DFT results

rev-vdW-DF2 gives AlFI₂ adsorbed on the Al-terminated Ni₂Al₃(101̄1) surface (remark: this method missed its lab check on binding energies) a harmonic-oscillator adsorption free energy at 10 Pa, 200 °C of -1.45 eV, a harmonic-oscillator adsorption free energy at 10 Pa, 300 °C of -1.19 eV and a harmonic-oscillator adsorption free energy at 10 Pa, 400 °C of -0.93 eV.
r2SCAN+rVV10//rev-vdW-DF2 predicts that CH3C(CH2)CH3 adsorbed on Al-terminated D023-ZrAl3(110) (remark: the same calculation in rev-vdW-DF2 missed its lab check on binding energies) has a harmonic-oscillator adsorption free energy at 10 Pa, 200 °C of 0.43 eV, a harmonic-oscillator adsorption free energy at 10 Pa, 300 °C of 0.70 eV and a harmonic-oscillator adsorption free energy at 10 Pa, 400 °C of 0.97 eV.
optB88-vdW//rev-vdW-DF2 gives CH₃CH(CH₃)NH₂ adsorbed on the Al-terminated NiAl(100) surface (remark: the same calculation in rev-vdW-DF2 missed its lab check on binding energies) a harmonic-oscillator adsorption free energy at 10 Pa, 200 °C of -0.26 eV, a harmonic-oscillator adsorption free energy at 10 Pa, 300 °C of -0.01 eV and a harmonic-oscillator adsorption free energy at 10 Pa, 400 °C of 0.24 eV.
RPBE//rev-vdW-DF2 gives Al(CH3)ClI adsorbed on Al/Cu-terminated θ-CuAl2(101) (remark: the same calculation in rev-vdW-DF2 missed its lab check on binding energies) a harmonic-oscillator adsorption free energy at 10 Pa, 200 °C of 0.65 eV, a harmonic-oscillator adsorption free energy at 10 Pa, 300 °C of 0.92 eV and a harmonic-oscillator adsorption free energy at 10 Pa, 400 °C of 1.18 eV.